* LaH2Br (#166), sheared by +1.5% between the [11-20] and [0001] axes: vdW-DF average electron effective mass 3.54 m0
* Sn2TeSe6 (C2/m): r2SCAN+rVV10 average electron effective mass 0.34 m0